Computed values

[DFT (r2SCAN)] monoclinic Pd5B2 [#15]: C46 = -0.6 GPa
[DFT (r2SCAN)] tetragonal FeCaSi [#129]: interband imaginary permittivity ε″ at 0.5 eV = 8.8, interband imaginary permittivity ε″ at 0.75 eV = 16, interband imaginary permittivity ε″ at 1 eV = 21, interband imaginary permittivity ε″ at 1.25 eV = 25, interband imaginary permittivity ε″ at 1.5 eV = 25, interband imaginary permittivity ε″ at 2 eV = 19
[r²SCAN shifted to the HSE06 gap] CuScAs2O7 [C2]: refractive index in the long-wavelength limit = 1.91, optical dielectric constant = 3.65, refractive index at 589 nm = 1.99, birefringence Δn at long wavelengths = 0.156, birefringence at 589 nm = 0.224, direct absorption onset at α = 1 μm⁻¹ = 2.61 eV
[DFT (r2SCAN)] hexagonal Pb3Cd3B4O12 [#176]: m_e* (∥ ab) = 1.6 m0, effective electron mass in the c direction = 0.88 m0